Computed values

hydroxylated α-cristobalite SiO2(101) with 4.9 single silanols per nm², reaction O-Ga(NMe2)2* + H → O-Ga(NMe2)(NMeCH2)* + H2 (hydrogen abstraction by a radical; following O-H* + Ga(NMe2)3 → O-Ga(NMe2)2* + HNMe2; the grafted Ga is bonded to one O and one OH of the surface), surface cell area 1.63 nm²
functional: HSE06-D3(BJ)//r²SCAN+rVV10
remark: not checked against measurements; includes a rearrangement after desorption
product desorption energy: -0.07 eV